DFT results

Calculations on LaInTe2 (R-3m) with r²SCAN+rVV10 yield a zz component of the La electric-field-gradient tensor in its principal axis system of 0.41 ×10²¹ V/m², a (V_xx − V_yy)/V_zz at the La site of 0.00, a magnitude of e²qQ/h at the La site of 2.03 MHz, a highest nuclear quadrupole resonance frequency of lanthanum of 0.436 MHz, a zz component of the In electric-field-gradient tensor in its principal axis system of -0.46 ×10²¹ V/m² and a (V_xx − V_yy)/V_zz at the In site of 0.00.